Simulation summary

Q: What does r2SCAN give for FeCrTeO$_6$ (Cmmm)?
A: The cell volume per atom is 10.6 Å³ per atom.